AlSiTe3 in R-3; rev-vdW-DF2; formation energy from the elements -0.26 eV/atom
SrYTi2O6 in Pmn21; r2SCAN; formation energy from the elements -3.48 eV/atom